{"formula": "clean, distorted cubic TaN(100) surface", "case": "surface Ta atom (bonded to 5 N, and to F of the adsorbate; 0.5 Å below the adsorbate-free surface's top heavy atom; one of 3 alike) beside reacted ClF3 (split into Cl (on Ta) and 3 × F (on Ta)), θ = 0.65 nm⁻²", "xc": "PBEsol ΔSCF on r2SCAN+rVV10 geometries", "remark": "its lab check passed, but had no case like this; the thin slab distorts; the surface is metastable, as it has a lower form; the slab is probably too thin, so it may be 0.4 eV off; its calibration, in a metal, may not carry over; other products may be lower", "Ta 4f7/2 binding energy (referenced to the Fermi level, calibrated to one measured line) [eV]": 24.13}